Ru5Mo2W (space group Fmm2), neutral Ru on the Mo site (RuMo), 32-atom cell
functional: rev-vdW-DF2
density of states within about 0.4 eV of the Fermi level: 0.839 states/eV per atom

PtHfS3Se, substitutional P impurity at the Se site (PSe) in a sheet, 25% P
functional: r²SCAN+D3(BJ)
net spin moment of the cell: 1 μB
largest spin moment on one atom: 0.408 μB

GaPt2Y (space group P63/mmc)
functional: DFT-PBEsol
formation energy: -1.05 eV/atom

Ag3Cu2 (space group I4/mmm), (110) surface, 7.9 Å film
functional: r²SCAN+D4
density of states within about 0.2 eV of the Fermi level: 0.263 states/eV per atom

CaBa2B2S6 (space group C2/m), (1 0 0) surface, 5.0 Å film
functional: MS2
ionization potential: 4.37 eV

RuTa2 (space group P4/mmm), (1 1 0) surface, 6.7 Å film
functional: DFT-PBEsol
work function: 4.61 eV

AuY5Te4, (001) thin film, about 9 Å thick (on the ordered crystal's own axes), with Sc for the outermost Y
functional: hybrid DFT (HSE06)
calculated band gap: 0.00 eV

Ga5InP3As3 (space group Pmm2), neutral As on the Ga site (AsGa) (next to 4 As), 24-atom cell, from the pure elements
functional: MACE-MPA-0 (machine-learned potential)
formation energy: 1.59 eV

BiSnAg4 (space group F-43m), neutral Ag vacancy (VAg), 24-atom cell
functional: hybrid DFT (HSE06)
density of states within about 0.4 eV of the Fermi level: 0.324 states/eV per atom

Cu3MgCa2As4 (space group P-4m2), substitutional Au impurity at the Cu site (AuCu) (4-fold site), 1 in 12
functional: mBEEF
remark: doubtful: it includes the strain energy of another functional's geometry
substitution energy: -0.37 eV

Na5H4F (space group C2/m), (1 1 0) surface, 9.5 Å film
functional: HISS
calculated band gap: 4.11 eV

AgYSSe (space group P21)
functional: optPBE-vdW
lowest optical phonon at the zone centre (negative if imaginary): 34.03 cm⁻¹